Simulation summary

* Pd5Au2Te (space group I4/mmm, no. 139): GGA-PBEsol frequency of the lowest Γ-point optical mode (negative values denote imaginary frequencies) 73.56 1/cm
* Rb3Li2I5 (space group Immm, no. 71): PET-OMAD-S (machine-learned potential) frequency of the lowest Γ-point optical mode (negative values denote imaginary frequencies) 23.10 1/cm
* MgSc3In2 (space group P-3m1, no. 164): GGA-PBEsol frequency of the lowest Γ-point optical mode (negative values denote imaginary frequencies) 59.04 1/cm
* Mg2Au3Ag3 (space group Immm, no. 71): PET-OMat-S (machine-learned potential) frequency of the lowest Γ-point optical mode (negative values denote imaginary frequencies) 14.52 1/cm
* SrPdP (space group P213, no. 198): PET-OMat-S (machine-learned potential) frequency of the lowest Γ-point optical mode (negative values denote imaginary frequencies) 63.93 1/cm
* K2PdNiH6 (space group P-3m1): PET-OMat-S (machine-learned potential) frequency of the lowest Γ-point optical mode (negative values denote imaginary frequencies) 59.18 1/cm
* SrYO (space group C2/m, no. 12): MACE-MPA-0 (machine-learned potential) frequency of the lowest Γ-point optical mode (negative values denote imaginary frequencies) -34.57 1/cm
* TaNb7 (space group I4/mmm, no. 139): MACE-MPA-0 (machine-learned potential) frequency of the lowest Γ-point optical mode (negative values denote imaginary frequencies) 97.21 1/cm
* InSn2Se4 (space group I-42d, no. 122): PET-MAD-S 1.6 (machine-learned potential) frequency of the lowest Γ-point optical mode (negative values denote imaginary frequencies) 31.47 1/cm
* SnSi8C (space group Cm): PET-MAD-S 1.6 (machine-learned potential) frequency of the lowest Γ-point optical mode (negative values denote imaginary frequencies) 92.79 1/cm
* Pd3AuSn6 (space group R-3m, no. 166): GGA-PBEsol frequency of the lowest Γ-point optical mode (negative values denote imaginary frequencies) 39.34 1/cm
* MoNi2Al (space group P4/mmm): WC frequency of the lowest Γ-point optical mode (negative values denote imaginary frequencies) 162.5 1/cm